Crystal & Symmetry & Method & Result \\
\hline
WV$_{3}$S$_{4}$Te$_{4}$ & P$\bar{6}$m2, #187 & r2SCAN+rVV10 & density of states within about 0.4 eV of the Fermi level 0.356 states/eV per atom; spin polarisation near the Fermi level -14.63 %; largest spin moment on one atom 1.252 μB \\
WAlO4 & Pmmm & optPBE-vdW & density of states within about 0.4 eV of the Fermi level 0.207 states/eV per atom \\